Computed values

crystal & case & method & remark & solute binding energy relative to a substitutional site in bulk Ru, negative if bound [eV] \\
\hline
Ta at the (10-13)[1-210] symmetric tilt grain boundary in hcp Ru & substituting for Ru 2.3 Å from the boundary plane, one solute atom per 0.67 nm² & r²SCAN & this method missed its lab check & -0.14 \\